First-principles data

When ZrIrBi in F-43m is calculated with r2SCAN, the magnetization M is 0.00 μ_B/atom.

We ran r2SCAN on Lu5YNiCu3 in Cm and found that its magnetization M is 0.11 μ_B/atom.